compound & space group & system & method & workfunction [eV] \\
\hline
UCoAl & P-62m & (10-10) surface, 11.2 Å film & PBEsol & 3.21 \\
(110) tetragonal FePd4 surface & #87 & 4.3 Å slab & optPBE-vdW & 5.05 \\
(101) tetragonal SrNi4Sn2 surface & #140 & 5.5 Å slab & HSE06 & 3.63 \\
Ba4ZnO & Cmcm & (100) surface, 10.2 Å film & vdW-DF2 & 0.80 \\